Computed values

Calculations on Fe4 Pt5 (I4/mmm) with r²SCAN+rVV10 yield a magnetic moment per atom of 1.66 μB per atom.
Calculations on V2NbWTe8 (Pmm2) with HSE06 (remark: doubtful: the cells may be in different spin or electronic states, so their differences needn't come from the stated change) yield a magnetic moment per atom of 0.11 μB per atom.
Calculations on Co1 Ni1 Rh8 (P2/m) with LDA yield a magnetic moment per atom of 0.25 μB per atom.
With HSE06, we obtain for Gd1 K1 Te2 (R3̄m) a magnetic moment per atom of 1.75 μB per atom.
With N12, we obtain for a (100) film of Fe2Co3Ni2 (about 8 Å thick (on the ordered crystal's own axes), with Mn for the outermost Fe) a magnetic moment per atom of 1.75 μB per atom.
Calculations on a Co3 Ni1 Ru2(112̄0) slab (P3m1) (slab thickness = 7.8 Å) with r2SCAN yield a magnetic moment per atom of 1.15 μB per atom.
With HSE06, we obtain for the (010) surface of Fe5PtPdNi3 (Amm2) (7.2 Å film) a magnetic moment per atom of 1.91 μB per atom.
Calculations on the (010) surface of MnCoAlB2 (Amm2) (7.2 Å film) with PBEsol yield a magnetic moment per atom of 0.21 μB per atom.
Calculations on a Co1 Cu1 Ru2(112̄0) slab (P6̄m2) (slab thickness = 3.9 Å) with HSE06 yield a magnetic moment per atom of 1.21 μB per atom.
With AM05, we obtain for the (100) surface of Pt4Ni3Sn (I4/mmm) (3.9 Å film) a magnetic moment per atom of 0.36 μB per atom.
With r2SCAN, we obtain for the (11-20) surface of Cr2TaNbC4 (R-3m) (7.7 Å film) a magnetic moment per atom of 0.58 μB per atom.
Calculations on a F6 Na1 Re1(001) slab (Fm3̄m) (slab thickness = 12.6 Å) with LDA yield a magnetic moment per atom of 0.17 μB per atom.
Calculations on Cr2Co5Ir (I4/mmm) with PBEsol (remark: doubtful) yield a magnetic moment per atom of 0.06 μB per atom.
With PBEsol, we obtain for the (110) surface of AmP (Fm-3m) (8.0 Å film) a magnetic moment per atom of 3.00 μB per atom.
Calculations on a Mg1 N2 V1(101̄0) slab (R3̄m) (slab thickness = 5.8 Å) with PBEsol yield a magnetic moment per atom of 0.10 μB per atom.
With PBEsol, we obtain for an Al1 Fe3 Ga1(101̄1) slab (R3̄m) (slab thickness = 8.3 Å) a magnetic moment per atom of 1.06 μB per atom.
Calculations on a Br6 K2 V1(110) slab (C2/m) (slab thickness = 11.7 Å) with WC yield a magnetic moment per atom of 0.11 μB per atom.
Calculations on In1 Ni3 (P6₃/mmc) with PBEsol+SOC yield a magnetic moment per atom of 0.12 μB per atom.
With HSE06, we obtain for a Mo1 O3 Y1(001) slab (Pnma) (slab thickness = 10.4 Å) (remark: not the ground state) a magnetic moment per atom of 0.60 μB per atom.
Calculations on a Cl6 Li1 Rb2 Ti1(101̄0) slab (P3̄m1) (slab thickness = 6.0 Å) with r2SCAN yield a magnetic moment per atom of 0.10 μB per atom.
With PBEsol, we obtain for Fe1 Ga2 Ni5 (I4/mmm) a magnetic moment per atom of 0.53 μB per atom.
With PBEsol, we obtain for a F1 O1 Sm1(010) slab (Pnma) (slab thickness = 5.6 Å) a magnetic moment per atom of 1.67 μB per atom.
Calculations on CuAgIrBr6 (R3) with r²SCAN+D3(BJ)-ATM yield a magnetic moment per atom of 0.11 μB per atom.
With r2SCAN, we obtain for a Co2 Ni2 Pd1(001) slab (I4/mmm) (slab thickness = 8.8 Å) a magnetic moment per atom of 1.18 μB per atom.
Calculations on hexagonal GdPdAl with PBEsol yield a magnetic moment per atom of 2.38 μB per atom.
With HSE03, we obtain for Al1 Co1 Cu1 (P2₁/m) a magnetic moment per atom of 0.60 μB per atom.
Calculations on Ag1 Sr1 Te3 V1 (P2₁/m) with LDA yield a magnetic moment per atom of 0.34 μB per atom.
Calculations on Y5Ir2O12 (C2/m) with vdW-DF-C09 yield a magnetic moment per atom of 0.00 μB per atom.
With HSE12s, we obtain for the (110) surface of CrFeSb4 (P2/m) (11.1 Å film) a magnetic moment per atom of 1.08 μB per atom.
Calculations on a Ca2 O6 Rh1 Ru1(110) slab (C2/m) (slab thickness = 5.9 Å) with PBEsol yield a magnetic moment per atom of 0.10 μB per atom.
With PBEsol, we obtain for the (0001) surface of CoTiO3 (R-3) (18.4 Å film) a magnetic moment per atom of 0.60 μB per atom.
With LDA, we obtain for a 2D slab of I6 Mn2 Pb1 (C2/m) (2-layer) a magnetic moment per atom of 1.11 μB per atom.